1. monoclinic BiAuO2 [#15]: DFT (r2SCAN) mass density 8.47 g/cm^3, formation energy with respect to competing phases 144 meV atom⁻¹, cohesion energy 3.57 eV per atom